We ran PBEsol on randomly placed Mo atoms on Ir sites in Ir (Fm-3m) (12.0 per 100 lattice sites) and found that its typical distance from Mo to the nearest Mo is 2.81 Å, its typical distance from Mo to the nearest Ir is 2.67 Å and its typical distance from Ir to the nearest Ir is 2.69 Å.